Calculated properties

Ag$_{2}$F$_{5}$ (P$\bar{1}$, #2) was studied in r2SCAN, where its elastic stiffness C44 equals 18.9 GPa, its elastic stiffness C55 equals 20.7 GPa, its elastic stiffness C66 equals 12.7 GPa, its elastic stiffness C14 equals -4.0 GPa, its elastic stiffness C15 equals -1.7 GPa and its elastic stiffness C16 equals -0.6 GPa.